Within strained cells' levels (r2SCAN, without spin-orbit coupling), the rubidium copper scandium chloride Rb₂CuScCl₆ in Fm3̄m, No. 225 (temperature: 300, bands: hse06, carriers: electrons, doping: 19) is found to have an electron DP constant of 1.8 eV.

GeSbTe in P3m1, No. 156 (temperature: 900, bands: hse06, carriers: electrons, doping: 19) was studied in strained cells' levels (r2SCAN, without spin-orbit coupling), where its electron DP constant equals 3.5 eV.

Within strained cells' levels (r2SCAN, without spin-orbit coupling), ordered Hg₀.₅Zn₀.₅Se in I4̄2d, No. 122 is found to have an electron DP constant of 5.1 eV.

Within strained cells' levels (r2SCAN, without spin-orbit coupling), AcP in Fm-3m (temperature: 900, bands: hse06, carriers: electrons, doping: 19) is found to have an electron DP constant of 5.4 eV.

the cesium nickel cobalt oxide CsNi₂CoO₆ in P3̄1m, No. 162 (temperature: 600, bands: hse06, carriers: electrons, doping: 19) was studied in strained cells' levels (r2SCAN, without spin-orbit coupling), where its electron DP constant equals 2.4 eV.

Within strained cells' levels (r2SCAN, without spin-orbit coupling), InGaTe2 in R3m (temperature: 600, bands: hse06, carriers: electrons, doping: 19) is found to have an electron DP constant of 2.5 eV.

the Ca-Mg-Sn-Bi compound CaMg₄SnBi₂ in P6₃/mmc, No. 194 was studied in strained cells' levels (r2SCAN, without spin-orbit coupling), where its electron DP constant equals 2.6 eV.

Within strained cells' levels (r2SCAN, without spin-orbit coupling), the silver mercury aluminum telluride AgHg₂AlTe₄ in Pc, No. 7 (temperature: 300, bands: hse06, carriers: electrons, doping: 19) is found to have an electron DP constant of 5.9 eV.

the barium palladium arsenide Ba₄PdAs₂ in I4̄2d, No. 122 (temperature: 600, bands: hse06, carriers: electrons, doping: 19) was studied in strained cells' levels (r2SCAN, without spin-orbit coupling), where its electron DP constant equals 2.3 eV.

the zinc antimonide ZnSb₂ in P4₁2₁2, No. 92 (temperature: 600, bands: hse06, carriers: electrons, doping: 19) was studied in strained cells' levels (r2SCAN, without spin-orbit coupling), where its electron DP constant equals 1.7 eV.

Within strained cells' levels (r2SCAN, without spin-orbit coupling), the sodium copper titanium selenide NaCu₇Ti₂Se₈ in F4̄3m, No. 216 (temperature: 300, bands: hse06, carriers: electrons, doping: 19) is found to have an electron DP constant of 2.1 eV.

Within strained cells' levels (r2SCAN, without spin-orbit coupling), the lithium indium antimonide LiInSb₄ in F222, No. 22 (temperature: 600, bands: hse06, carriers: electrons, doping: 19) is found to have an electron DP constant of 2.1 eV.